Calculated properties

| Formula | Case | Method | Remark | Mean harmonic wavenumber weighted by IR intensity [cm⁻¹] |
|---|---|---|---|---|
| (101)-oriented alpha-cristobalite SiO2 with 4.9 Q3 Si-OH surface sites per nm² | band of the Si-O stretch of OH bonded to Si (mixed with the bend of OH bonded to Si; motion of the slab's own bonds; the higher in wavenumber of 2 such; 2 modes per cell) at the reacting site after the step Hf-O-H* + SiMe3(NMe2) → Hf-O-SiMe3* + HNMe2 (earlier: HfCl4 binds at O-H and loses Cl as HCl, then H2O replaces the grafted group's Cl with OH, releasing HCl (three times)), cell area 1.6 nm² | rev-vdW-DF2 | such values missed their lab check in r2SCAN+rVV10; another conformer than in r2SCAN+rVV10; the product may have lower forms | 939 |